DFT results

CdZn4SeTe4 (R3m), (10-10) biaxial strain, ε = -2.4% by Stillinger-Weber (force field) → lowest optical phonon at the zone centre (negative if imaginary) 34.94 cm⁻¹
lithium yttrium telluride LiYTe2 (I41/amd) by MACE-MPA-0+D3(BJ) (machine-learned potential) → shear modulus (Hill average) 26.58 GPa, Young's modulus (Hill average) 64.85 GPa, elastic constant C11 112.8 GPa, elastic constant C12 14.00 GPa, elastic constant C13 11.54 GPa, elastic constant C33 61.47 GPa
Zr4S3SeTe4 (P3m1) by r2SCAN+rVV10 → bulk modulus 30 GPa
Sr2SiGeO6 (P21), with the lattice vectors of Ba2SiGeO6 by DFT (PBEsol) → static permittivity 11.0
titanium tungsten chromium carbide TiWCrC3 (P3m1) by hybrid DFT (HSE06) → energy of formation -0.25 eV per atom
chromium selenide CrSe2 (Pa-3), with the lattice vectors of CrS2 by DFT (PBEsol) (remark: without LO-TO splitting) → top optical phonon 378 cm⁻¹
Mg-Sc-Co compound MgSc2Co2 (Immm), pressure: 1.5 GPa by hybrid DFT (HSE06) → volume 16.3 Å³ per atom
InAl6Sb3As4 (C2/m), pressure: 8 GPa by DFT (r2SCAN) → lattice constant a 12.57 Å, lattice constant b 3.711 Å, lattice constant c 11.62 Å, density 5.779 g/cm³, mean distance to the nearest neighbour 2.593 Å, shortest distance from Al to its first shell of neighbours 2.498 Å